Simulation summary

gas-phase negative ion formation via e⁻ + MgCl(SH) → Mg(SH) + Cl⁻ was studied in r2SCAN-D4//ωB97X-D3(BJ) (remark: not checked against measurements), where its 0 K thermochemical threshold energy equals 1.14 eV.

Within B2GP-PLYP-D3(BJ)//ωB97X-D3(BJ), the gas-phase dissociative electron attachment e⁻ + TiF2(NMe2)2 → TiF(NMe2)2 + F⁻ (remark: not checked against measurements) is found to have a 0 K thermochemical threshold energy of 2.86 eV.

Within r2SCAN-D4//ωB97X-D3(BJ), the Ru(CO)$_{2}$⁺ + PF$_{3}$ + 2e⁻ channel in electron ionization of gas-phase Ru(CO)$_{2}$(PF$_{3}$) (remark: not checked against measurements) is found to have a 0 K thermochemical threshold energy of 9.33 eV.

the formation of InH$_{3}$⁻ and neutral InH$_{3}$ by DEA to gaseous [InH$_{3}$]2 was studied in B2GP-PLYP-D3(BJ)//ωB97X-D3(BJ) (remark: not checked against measurements), where its 0 K thermochemical threshold energy equals 0.55 eV.

Within ωB97M-V//ωB97X-D3(BJ), the gas-phase dissociative ionization e⁻ + AsH2(vinyl) → AsH(vinyl)⁺ + H + 2 e⁻ (remark: not checked against measurements) is found to have a 0 K thermochemical threshold energy of 11.02 eV.

Within B2GP-PLYP-D3(BJ)//ωB97X-D3(BJ), the gas-phase ion-pair formation e⁻ + Ru(CO)(NH3) → Ru(NH3)⁻ (as loosely held pieces) + CO⁺ + e⁻ (remark: not checked against measurements) is found to have a 0 K thermochemical threshold energy of 16.40 eV.

Within B2GP-PLYP-D3(BJ)//ωB97X-D3(BJ), the gas-phase dissociative ionization e⁻ + YMe3 → YMe2⁺ + CH3 + 2 e⁻ (remark: not checked against measurements) is found to have a 0 K thermochemical threshold energy of 8.46 eV.

Within CCSD(T)//ωB97X-D3(BJ), the gas-phase dissociative electron attachment e⁻ + SnMe2I2 → SnMe2I⁻ + I (remark: not checked against measurements) is found to have a 0 K thermochemical threshold energy of 0.28 eV.

the gas-phase DEA channel CuCl(OH$_{2}$) + e⁻ → CuCl⁻ + H$_{2}$O was studied in ωB97M-V//ωB97X-D3(BJ) (remark: not checked against measurements), where its 0 K thermochemical threshold energy equals -0.13 eV.

Within CCSD(T)//ωB97X-D3(BJ), the gas-phase electron-impact dissociative ionization WF + e⁻ → F⁺ + W + 2e⁻ (remark: not checked against measurements; a ground state's spin is unsure) is found to have a 0 K thermochemical threshold energy of 22.67 eV.

the electron-induced heterolytic cleavage FNO → NF⁺ + O⁻ in the gas phase was studied in ωB97M-V//ωB97X-D3(BJ) (remark: not checked against measurements), where its 0 K thermochemical threshold energy equals 16.50 eV.

Within B2GP-PLYP-D3(BJ)//ωB97X-D3(BJ), the gas-phase dissociative ionization e⁻ + SiHF2Br → SiF2Br⁺ + H + 2 e⁻ (remark: not checked against measurements) is found to have a 0 K thermochemical threshold energy of 12.34 eV.